When Pd substituting for Ni in NiSnSb (Pmn21) (1 in 8) is calculated with BEEF-vdW, the density of states within about 0.4 eV of the Fermi level is 0.415 states/eV per atom.